{"compound": "(110)-oriented niobium with a clean surface", "system": "etch step NF3(g) → 3 F (each on 3 Nb) + N (on 3 Nb) (NF3 breaking its N-F bond), 1.23 nm² supercell", "method": "RPBE//r2SCAN+rVV10", "remark": "not checked against measurements", "E_ads of the reactant prior to reaction (more negative = stronger binding) [eV]": 0.24, "energy of reaction, separated reactants to product [eV]": -12.94}
{"compound": "unsupported 10-cation-layer slab model of the rutile (P42/mnm) GeO2 (001) surface", "system": "2×2 slab, coverage of 8 H2O per 78 Å² on each face", "method": "one-shot HSE06 on r2SCAN+rVV10 orbitals and geometries", "remark": "not checked against measurements; sensitive to the arrangement of H; the k-mesh can miss a band edge", "ionisation energy (mean of both faces) [eV]": 7.28, "χ (mean of both faces) [eV]": 3.18, "calculated band-gap energy (counting any surface states) [eV]": 4.10}
{"compound": "reaction [Pt(OH)4(H2O)2] + C2H3N3 ⇌ [Pt(C2H3N3)(OH)4(H2O)] + H2O in aqueous solution", "system": "ligand, in any protonation state: 1,2,4-triazole", "method": "PBE0-D3(BJ)/SMD//B3LYP-D4 with no outer waters", "remark": "not checked against measurements, and ωB97M-V/SMD's mean absolute error on binding constants is 9.3 log units", "log_10 K (25 °C)": 8.3}
{"compound": "amorphous InGaZnO_x (In/Ga/Zn molar ratio 5/1/3)", "system": "In atom (bonded to 5 O; 3.79 Å from the defect) at an O vacancy holding one H (charge -1; as H on metal; the missing O was bonded to 4 In; nearest metals In at 1.7 Å, In at 1.8 Å, In at 2.2 Å, In at 2.4 Å and Zn at 3.2 Å)", "method": "r²SCAN", "remark": "such values missed their lab check, which had only other elements; a learned potential made the glass; it may ionize in a larger cell; metals trap two of the electrons, and in HSE06 such forms are almost never as stable as charge +1", "¹¹⁵In quadrupole coupling C_Q (eQV_zz/h) [MHz]": 115, "asymmetry parameter η of the electric field gradient tensor": 0.44}
{"compound": "layer of O adatoms on Co/Si-terminated CoSi2(110)", "system": "O areal density 9.9 atoms nm⁻²", "method": "RPBE on rescaled rev-vdW-DF2 geometries", "remark": "the same calculation in rev-vdW-DF2 missed its lab check on pure metals", "average binding energy per O with μ_O = E(H2O, g) − E(H2, g), negative if exothermic [eV]": -0.89}
{"compound": "the aqueous oxidation of the Cd-Se bond of Cd(OH)(H2O)2-SeH (a cluster model of CdSe) by H2O2", "system": "3 further explicit waters, etchant at 1 mol/L, an alternative to the lowest path found, multistep oxidation", "method": "PBE0-D3(BJ)/SMD//B3LYP-D4", "remark": "this method missed its lab check; the vibrations don't confirm a saddle; the metal has fewer neighbors than in many solids, so may react far more easily than its film; the metal may hold too few waters; ωB97M-V's barriers on metals are below measured ones", "Gibbs energy of activation at 25 °C taken as the largest increase from the reactants or any preceding minimum [kJ mol⁻¹]": 102.3}
{"compound": "gaseous VCl3(NHtBu)⁺", "system": "singlet, cation of: (tert-butylamido)trichlorovanadium", "method": "ωB97X-D3(BJ)", "remark": "the ion is at best metastable", "zero-point energy E_ZP [eV]": 3.912}
{"compound": "the reaction MoO2F2* + Zn* → MoO2F* + ZnF* on Mo(110) precovered with 14.3 Zn per nm²", "system": "1.12 nm² cell", "method": "optB88-vdW//rev-vdW-DF2", "remark": "the same calculation in rev-vdW-DF2 missed its lab check on clean surfaces' barriers; the clean surface's value is doubtful; the barrier may be too low, as DFT didn't follow the whole path; only an estimate, as no saddle converged", "change in apparent activation energy relative to the clean surface, both measured from the gas phase [eV]": 3.03}
{"compound": "TiSi2", "space_group": "Fddd", "system": "I_i center, I on the Si site with the host atom pushed off it, p(HI) = p(H2) = 1 bar, assuming no compound formation", "method": "r²SCAN", "remark": "not checked against measurements; the small cell strains the interstitial, raising its energy", "log10 of the iodine solubility (atoms per host atom) at 100 °C": -72.6, "log10 of the iodine solubility (atoms per host atom) at 400 °C": -42.8, "log10 of the iodine solubility (atoms per host atom) at 800 °C": -28.9}
{"compound": "amorphous InGaZnO4 with 6.9 OH per nm²", "system": "reaction O-H* + InCp → O-In* + CpH (first ligand exchange), 1.16 nm² cell", "method": "HSE06-D3(BJ)//r2SCAN+rVV10", "remark": "not checked against measurements; one patch of a glass that a learned potential made", "ΔE from infinitely separated reactants to infinitely separated products [eV]": -0.25, "energy of the adsorbed products relative to the separated reactants, prior to desorption [eV]": -0.80, "gaseous product desorption energy [eV]": 0.56}
{"compound": "Ga on As's site near the interface of Al2O3 on cation-terminated In0.5Ga0.5As(001)", "system": "8.0 Å into the In0.5Ga0.5As from interface 1, the upper cation-terminated (001) face of In0.5Ga0.5As against Al2O3, at a site bonded to 2 Ga + 2 In", "method": "TASK", "remark": "one site in one model; the same calculation in HSE06 missed its lab check", "effective electron correlation energy, U_eff, of the defect in charge state +1 [eV]": 0.27, "effective electron correlation energy, U_eff, of the defect in charge state 0 [eV]": 0.65, "effective electron correlation energy, U_eff, of the defect in charge state -1 [eV]": 0.40}
{"compound": "non-crystalline In-Ga oxide of metal composition In:Ga = 3:1", "system": "In atom (bonded to 6 O at 2.14 to 2.29 Å), defect-free, melt-quenched sample 7", "method": "HSE06 on r2SCAN geometries", "remark": "such values missed their lab check, which had only other elements; a learned potential made the glass; the sign means little, as η is near 1", "¹¹⁵In quadrupole coupling C_Q (eQV_zz/h) [MHz]": 159}
{"compound": "Ga-site-doped InGaZnO4 (R3m, B/(B + Ga) = 6.25 at.%, N_B = 7.7×10²⁰ cm⁻³)", "system": "periodically doped crystal, Ga and Zn segregated by layer, neutral dopants in a C_s configuration, cell held at the pristine r2SCAN size and shape, no spin-orbit interaction", "method": "LAK on r2SCAN geometries", "remark": "not checked against measurements; the valence band edge is ill-defined", "calculated mean in-gap impurity-band position ⟨E_IB⟩ − E_VBM [eV]": 0.24, "calculated lowest energy of the dopant-induced band in the gap, referenced to the top of the valence band [eV]": 0.22, "calculated upper edge of the dopant-induced band in the gap with respect to the valence-band maximum [eV]": 0.27, "electron filling of the in-gap dopant band [%]": 100, "degree of localisation on B of the impurity band in the gap [%]": 0.0, "projection of the in-gap impurity band onto the atoms adjacent to B [%]": 28}
{"compound": "β-Ga2O3", "space_group": "C2/m", "system": "(Ge_Ga + C_O) complex, charge 0, spin 1/2, on the Ga site with 4 O at a mean 1.84 Å and the O site with 3 Ga at a mean 1.87 Å, about C1 symmetry, nucleus: O with 1 Ge at 1.79 Å and 2 Ga at 1.98 to 2.03 Å, 2.97 Å from the atom with the most spin", "method": "r2SCAN on HSE06 geometries", "remark": "the sign means little, as η is near 1", "¹⁷O NQCC [MHz]": 5.39}
{"compound": "fully OH-covered Si-face 4H-SiC(0001) surface (one OH on each surface Si)", "system": "band of the antisymmetric C-H stretch of CH3 bonded to N (the lower in wavenumber of 2 such; 7 modes per cell) at the reacting site after the step O-H* + Hf(NMe2)4 → O-Hf(NMe2)3* + HNMe2, 1.0 nm² surface cell", "method": "rev-vdW-DF2", "remark": "an idealized termination; the product may have lower forms", "average interatomic distance in the bonds that stretch [angstrom]": 1.111}
{"compound": "Si2N2O", "space_group": "Cmc21", "system": "(P_Si + F_O) complex, lowest formation energy configuration for each q", "method": "DD-r2SCAN", "remark": "not checked against measurements", "V_rel (q = -2, E_F = VBM) [Å³]": 19.2, "relaxation volume (charge state -2, electron reservoir at the CBM) [Å³]": -1.0, "linear strain dependence of the formation energy under in-plane biaxial tension on (001), defect charge -2, Fermi level pinned at the valence band edge [meV/%]": -268, "first derivative of the defect formation energy with respect to tensile strain, [100] uniaxial stress, q = -2, Fermi level pinned at the top of the valence band [meV/%]": -102}
{"compound": "the aqueous cleavage of the Si-O bond of Si(OSiH3)2(OH)-OH (a cluster model of SiO2) by HF with H3PO4", "system": "3 further explicit waters, etchant at 1 mol/L, its parts already together, associative path", "method": "ωB97M-V/C-PCM//B3LYP-D4", "remark": "this method missed its lab check; the change with temperature is unreliable", "log10 k (Eyring, per bond, k in s⁻¹, 80 °C, 1 M preassociated etchant)": 1.0, "log10 k (Eyring, per bond, k in s⁻¹, 160 °C, 1 M preassociated etchant)": 1.0}
{"compound": "reaction Ru(Me-amd)2(CO)2* → Ru(Me-amd)(CO)2* + Me-amd* on Al-terminated RuAl(100) precovered with 1.9 CH3CH(CH2)CH3 per nm²", "system": "1.61 nm² cell, Me-amd: N,N'-dimethylacetamidinate", "method": "harmonic transition-state theory on RPBE//rev-vdW-DF2", "remark": "the barrier may be far too high, as the path may not begin at the reactant's lowest pose; DFT didn't follow the whole path; may be too fast, as any rise to the separated fragments isn't counted; the reactant is unbound in this method, so this means little", "log10 k_f(200 °C) in s⁻¹": 3.1, "log10 k_f(300 °C) in s⁻¹": 4.7, "log10 k_f(400 °C) in s⁻¹": 5.8}
{"compound": "bare GaN(10-10)", "system": "O atom (in O4Ru; bonded to Ru, and to Ga of the surface) of reacted RuO4 (split into O3Ru (on Ga and N) and O (on Ga)), coverage 1.01 per nm²", "method": "PBEsol ΔSCF on r2SCAN+rVV10 geometries", "remark": "its lab check passed, but had no case like this; other products may be lower; less sure, as electrons probably drifted into a level that the hole pulls down", "O 1s core ionization energy (relative to the vacuum level of the surface with no adsorbate, calibrated using one experimental peak) [eV]": 535.45}
{"compound": "MeSH adsorbed on bare monoclinic HfO2(-111)", "system": "coverage 0.76 per nm², reacted: split into CH3S (on Hf) and H (on O), 1 S-H bond opened", "method": "r2SCAN+rVV10", "remark": "not checked against measurements; other products may be lower", "energy of reactive adsorption from the gas phase, negative for exothermic adsorption [eV]": -1.65}
{"compound": "sapphire (Al2O3)", "system": "(Zn_Al + Y_Al) complex, charge -1, atom: O with 2 Al at 1.75 to 1.83 Å, 1 Y at 2.04 Å and 1 Zn at 2.18 Å, 2.0 Å from the defect", "method": "PBEsol ΔSCF on r2SCAN geometries", "remark": "such values missed their lab check", "ΔE_B(O 1s) relative to the perfect crystal [eV]": -1.32}
{"compound": "one N atom on free-standing 1H-MoS2 monolayer doped with one O on an upper-face S site", "system": "at its deepest site", "method": "r2SCAN+rVV10", "remark": "bonds of the sheet break open", "total spin magnetic moment [Bohr magnetons]": 1}
{"compound": "(2×1)-reconstructed Ge(100) surface with each dimer capped by one SH and one H and all SH on the same side of the row", "system": "band of the antisymmetric N-C stretch of CH3 bonded to N (3 modes per cell) at the reacting site after the step S-H* + Hf(NMe2)4 → S-Hf(NMe2)3* + HNMe2, 1.3 nm² surface cell", "method": "r2SCAN+rVV10", "remark": "not checked against measurements; the product may have lower forms", "surface-normal component of the infrared intensity per cell [km/mol]": 26}
{"compound": "NH3/Rh(211) precovered with hfac at a density of 1.7 nm⁻²", "system": "1.78 nm² cell, hfac: hexafluoroacetylacetonate", "method": "optB88-vdW//rev-vdW-DF2", "remark": "the same calculation in rev-vdW-DF2 missed its lab check on clean surfaces; the layer has a lower arrangement that the search missed; the search may have missed a lower arrangement of the layer", "surface binding energy of the adsorbate, E_b (negative if bound) [eV]": -1.69}